We ran r2SCAN meta-GGA on MgZr<sub>4</sub>O<sub>9</sub> (C2/m, #12) and found that its hole polaron level above the VBM is 1.97 eV, its energy gain upon hole self-trapping is 0.83 eV and its depth of the self-trapped hole level on O is 1.97 eV. When Fr<sub>2</sub>Mo<sub>2</sub>O<sub>7</sub> (P-1, #2) is calculated with r2SCAN meta-GGA, the E<sub>f</sub> is -2.21 eV per atom. When CaMgSiS<sub>4</sub> (Pnma, #62) is calculated with HSE06 hybrid DFT, the calculated smallest valence-to-conduction band separation at the same k-point is 4.33 eV. When the (102) Cs<sub>3</sub>RbPtTe surface (Pmn2<sub>1</sub>, #31) is calculated with r²SCAN+rVV10, the specific surface energy is 0.33 J/m2. When Hf6W3Mo2Re6Zn (C2) is calculated with r2SCAN meta-GGA, the mean E<sub>vac</sub> for a set of vacancies is 3.46 eV. When Mg<sub>2</sub>TeSe (P-6m2, #187) is calculated with r²SCAN+rVV10, the bulk modulus is 58 GPa. When Lu<sub>2</sub>ScSi<sub>2</sub> (P4/mbm, #127) is calculated with r2SCAN meta-GGA, the volume is 20.9 Å³/atom. When a neutral Ca vacancy (V<sub>Ca</sub>) in CaIr<sub>2</sub>B<sub>2</sub> (Fddd, #70) (μ_Ca at the Ca-rich limit) is calculated with r²SCAN+rVV10, the defect formation energy is 3.78 eV. We ran r2SCAN meta-GGA on Hf<sub>2</sub>GaAl (Amm2, #38) and found that its mean E<sub>vac</sub> for a set of vacancies is 2.25 eV. We ran r2SCAN meta-GGA on the (105) surface of SrAl2Ge2 (I4/mmm) and found that its specific surface energy is 0.56 J/m2. We ran r2SCAN meta-GGA on Co5Ga (C2/m) and found that its E<sub>f</sub> is -0.02 eV per atom. When Ti11Ta7Sn9C12 (Cm) is calculated with r2SCAN meta-GGA, the modulus of rigidity is 98 GPa and the Young modulus is 243 GPa. We ran r2SCAN meta-GGA on the (301) Hf<sub>2</sub>ZrTa<sub>2</sub>Fe<sub>2</sub>Os<sub>5</sub>Ir<sub>3</sub>Al<sub>5</sub> surface (C2, #5) (spin-unpolarized) and found that its specific surface energy is 2.85 J/m2. We ran HSE06 hybrid DFT on TmLuO2(O2) (P-1) (remark: 4f levels left out) and found that its calculated band-gap energy is 5.39 eV. We ran HSE06 hybrid DFT on MnGe<sub>2</sub>O<sub>6</sub> (Pbcn, #60) and found that its calculated smallest valence-to-conduction band separation at the same k-point is 3.38 eV and its calculated band gap with SOC is 3.26 eV. When potassium lanthanum fluoride (I4<sub>1</sub>/amd, #141) is calculated with r2SCAN meta-GGA, the total magnetic moment per atom is 0.00 μB/atom. We ran r²SCAN+rVV10 on the (101) indium(I) iodide surface (Cmcm, #63) and found that its specific surface energy is 0.23 J/m2. We ran r²SCAN+D4 on Ge<sub>2</sub>AsTe<sub>3</sub>Cl (R-3m, #166) and found that its E<sub>f</sub> is -0.16 eV per atom. When Hf<sub>3</sub>ZrO<sub>8</sub> (P-1, #2) is calculated with r²SCAN+rVV10, the total magnetic moment per atom is 0.00 μB/atom. We ran DD-r²SCANH with spin-orbit coupling on BeGe<sub>20</sub>Si<sub>10</sub>N<sub>40</sub> (Pm, #6) and found that its calculated band-gap energy is 4.69 eV. When the (0001) TlRh<sub>2</sub>O<sub>4</sub> surface (R-3m, #166) is calculated with r2SCAN meta-GGA, the E<sub>vac</sub> − E<sub>F</sub> is 4.05 eV. When Ni<sub>9</sub>Al<sub>6</sub>Si<sub>10</sub> (Imm2, #44) is calculated with r2SCAN meta-GGA, the E<sub>f</sub> is -0.50 eV per atom. We ran RPBE on the (110) Ir<sub>2</sub>Be<sub>2</sub>Zn surface (I4/mmm, #139) and found that its DFT-RPBE adsorption energy E<sub>ads</sub> of C is 1.83 eV. When MgPtCd (F-43m, #216) is calculated with r2SCAN meta-GGA, the total magnetic moment per atom is 0.00 μB/atom. When BaSc<sub>15</sub>C<sub>10</sub> (Im-3m, #229) is calculated with r2SCAN meta-GGA, the ρ<sub>calc</sub> is 3.58 g/cc, the formation energy with respect to competing phases is 70 meV atom⁻¹, the cohesive energy E<sub>c</sub> is 5.86 eV per atom and the electronic density of states at the Fermi level N(E<sub>F</sub>) is 0.23 per eV per atom. When Co<sub>3</sub>GeAs<sub>2</sub> (Pnma, #62) is calculated with r2SCAN meta-GGA, the ρ<sub>calc</sub> is 8.52 g/cc, the formation energy with respect to competing phases is 1 meV atom⁻¹, the cohesive energy E<sub>c</sub> is 4.15 eV per atom and the electronic density of states at the Fermi level N(E<sub>F</sub>) is 0.31 per eV per atom. We ran r2SCAN meta-GGA on Y<sub>3</sub>Pd<sub>2</sub> (P4/mbm, #127) (elements: metals) and found that its lowest E<sub>f</sub> (antisite pair) is 1.65 eV. When chalcopyrite copper aluminum ditelluride is calculated with HSE06 hybrid DFT, the volume is 27.7 Å³/atom. We ran r²SCAN+rVV10 on KNa<sub>3</sub>Ga<sub>4</sub>Te<sub>8</sub> (P2, #3) and found that its ρ<sub>calc</sub> is 4.52 g/cc and its cohesive energy E<sub>c</sub> is 2.99 eV per atom. We ran r²SCAN+rVV10 on InGa3As4 (P-43m) and found that its modulus of rigidity is 41 GPa and its Young modulus is 103 GPa. When Bi<sub>7</sub>Ta<sub>3</sub>O<sub>18</sub> (C2/m, #12) is calculated with HSE06 hybrid DFT, the calculated band-gap energy is 3.55 eV. When the (111) surface of B2 YIr (Pm-3m) is calculated with r2SCAN meta-GGA, the specific surface energy is 1.66 J/m2.